DFT results

Task: estimate the r²SCAN result for Mn₃N [P6̄m2, hexagonal].
Answer: lattice constant a 2.568 Å, lattice constant c 6.337 Å, density 8.207 g/cm³, mean distance to the nearest neighbour 2.059 Å and shortest distance between two atoms 1.937 Å

Task: estimate the r²SCAN result for Sr₂LaRh [R3m, rhombohedral].
Answer: lattice constant a 4.210 Å, lattice constant c 31.82 Å, density 4.254 g/cm³, mean distance to the nearest neighbour 3.209 Å and shortest distance between two atoms 2.767 Å